Computed values

Q: What does DD-RSH-CAM give for carbon replacing selenium (C$_{\mathrm{Se}}$) in MgZn$_{3}$Se$_{4}$ (P-43m) (ordered alloy)?
A: The shortest C–Se separation, defect charge +1 is 1.95 Å, the off-center displacement of C (charge state +1) is 1.27 Å, the shortest C–Zn separation, defect charge 0 is 2.08 Å, the off-center displacement of C (charge state 0) is 0.12 Å, the shortest C–Zn separation, defect charge -1 is 2.01 Å and the off-center displacement of C (charge state -1) is 0.11 Å.